Simulation summary

r2SCAN run on AlGeSbTe (P3m1, No. 156) finished: magnetic moment = 0.0 Bohr magnetons per atom
r²SCAN+rVV10 run on WNb₂BaSe₆ (R32, No. 155) finished: magnetic moment = 0.0 Bohr magnetons per atom
vdW-DF-cx run on LiSbS₂ (C2/c, No. 15) finished: magnetic moment = 0.0 Bohr magnetons per atom
r2SCAN run on CaAlSnN3 (R3m) finished: magnetic moment = 0.0 Bohr magnetons per atom
r2SCAN run on Y2MnH6 (Fm-3m) finished: magnetic moment = 0.1 Bohr magnetons per atom
PBEsol run on BaHgO2 (P21212) finished: magnetic moment = 0.0 Bohr magnetons per atom
r2SCAN run on TlPtMgSc (F4̄3m, No. 216) finished: magnetic moment = 0.0 Bohr magnetons per atom
PBE run on PtLa (Fm3̄m, No. 225) finished: magnetic moment = 0.0 Bohr magnetons per atom
r²SCAN+rVV10 run on Pb₂GaCs (P4/mmm, No. 123) finished: magnetic moment = 0.0 Bohr magnetons per atom
r2SCAN run on RuMgSc₂ (P4/mmm, No. 123) finished: magnetic moment = 0.0 Bohr magnetons per atom
PBEsol run on CaRhZnH (P-6m2) finished: magnetic moment = 0.0 Bohr magnetons per atom
r²SCAN+rVV10 run on rubidium difluoroiodate (Pca2₁, No. 29) finished: magnetic moment = 0.0 Bohr magnetons per atom